DFT results

Compound & System & Method & Remark & Result \\
\hline
N-doped amorphous In-Ga-O (one N_O, In:Ga = 3:1) & O site originally coordinated by two Ga at 1.84 and 1.88 Å and one In at 2.18 Å & DFT-r2SCAN & a learned potential made the glass; not checked against measurements, and a related check on crystals missed; the RPA puts such levels lower in energy; one site in one model & transition level below conduction band (+1/-1) 0.32 eV \\
an O vacancy in amorphous In-Ga-Zn oxide (In:Ga:Zn = 4:2:3) & 168-atom sample no. 6 & HSE06 (relaxed in HSE06) & a learned potential made the glass; not checked against measurements; the RPA puts such levels lower in energy; corrected for the glass's own relaxation & transition level below conduction band (+2/0, between each charge's most stable site) -0.17 eV \\
an O vacancy in amorphous InGaZnO4 & mean over sites & DFT-HSE06 & a learned potential made the glass; not checked against measurements; the RPA puts such levels lower in energy; some of its traps are shallow in r2SCAN, and may ionise in a larger cell & transition level below conduction band (+2/0) -0.12 eV; transition level below conduction band (+2/0, after any downhill hop at each charge) -0.24 eV; transition level below conduction band (+2/0, with both charges kept at one site) 0.02 eV \\
interstitial O in amorphous In2O3 & at a site where it rests at charge 0 as a peroxide ion, with O bonded to In at 2.13 Å, In at 2.21 Å, and O bonded to In at 2.18 Å, In at 2.28 Å & DD-PBE0 & a learned potential made the glass; not checked against measurements, and a related check on crystals missed; one site in one model & transition level below conduction band (0/-2) 0.58 eV; transition level above valence band (0/-2) 2.02 eV \\
nitrogen-on-oxygen substitutional defect in amorphous indium-gallium-zinc oxide (In:Ga:Zn molar ratio of 1:3:2) & O site, defect-free cell: d(O–Ga) = 1.79 Å, d(O–Zn) = 1.94, 2.10 Å, d(O–In) = 2.41 Å & DD-PBE0 & a learned potential made the glass; not checked against measurements, and a related check on crystals missed; one site in one model; includes a lasting rearrangement of the glass & transition level below conduction band (+1/-1) 1.40 eV; transition level above valence band (+1/-1) 2.56 eV \\
molecular O$_2$ at an interstitial site in a-In-Zn-O (In:Zn atomic ratio 1:1) & at a site beside a void where it rests at charge 0 as a triplet O2 molecule, with O bonded to In at 2.39 Å, and O bonded to In at 2.64 Å & HISS & a learned potential made the glass; not checked against measurements, and a related check on crystals missed; one site in one model & transition level below conduction band (0/-2) 0.95 eV; transition level below conduction band (0/-1) 1.06 eV; transition level below conduction band (-1/-2) 0.83 eV \\
nitrogen-on-oxygen substitutional defect in amorphous indium-gallium-zinc oxide (In:Ga:Zn molar ratio of 3:2:1) & parent site O, CN = 3: Ga (1.82 Å), Zn (1.88 Å), In (2.14 Å) & HSE06 (relaxed in HSE06) & a learned potential made the glass; not checked against measurements, and a related check on crystals missed; one site in one model & transition level below conduction band (+1/0) -0.04 eV; transition level above valence band (+1/0) 2.52 eV \\
N-doped amorphous In-Ga-O (one N_O, In:Ga = 1:2) & O site originally coordinated by Ga (1.78 Å) and two In (2.05 and 2.12 Å) & HSE06 (relaxed in HSE06) & a learned potential made the glass; not checked against measurements, and a related check on crystals missed; the RPA puts such levels lower in energy; one site in one model; includes a lasting rearrangement of the glass & transition level below conduction band (+1/-1) 1.24 eV \\
O interstitial in amorphous In-Zn-O (In:Zn = 2:1) & at a site where it rests at charge 0 as a peroxide ion, with O bonded to Zn at 2.03 Å, In at 2.18 Å, Zn at 2.44 Å, and O bonded to Zn at 2.09 Å, In at 2.28 Å, In at 2.56 Å & HSE06 (relaxed in HSE06) & a learned potential made the glass; not checked against measurements, and a related check on crystals missed; the RPA puts such levels lower in energy; one site in one model & transition level below conduction band (0/-2) 0.38 eV \\
N-doped amorphous In-Zn-O (one N_O, In:Zn = 5:1) & O site originally coordinated by two Zn at 1.97 and 2.01 Å and two In at 2.16 and 2.18 Å & HISS & a learned potential made the glass; not checked against measurements, and a related check on crystals missed; one site in one model & transition level below conduction band (+1/-1) 0.64 eV; transition level above valence band (+1/-1) 2.04 eV \\
interstitial H in a non-crystalline In-Ga-Zn mixed oxide (In:Ga:Zn = 3:1:2 by moles of metal) & 168-atom cell, configuration 3 & DD-PBE0 & a learned potential made the glass; not checked against measurements & transition level below conduction band (+1/-1, between each charge's most stable site, counting only the hydride at -1) -0.69 eV; transition level below conduction band (+1/-1, between each charge's most stable site) -0.47 eV \\
F-doped amorphous Ga-Zn-O (one F_O, Ga:Zn = 5:1) & at an O site with original Ga–O bond lengths of 1.84, 1.92 and 1.96 Å & HISS & a learned potential made the glass; not checked against measurements; one site in one model & transition level below conduction band (+1/-1) -0.19 eV \\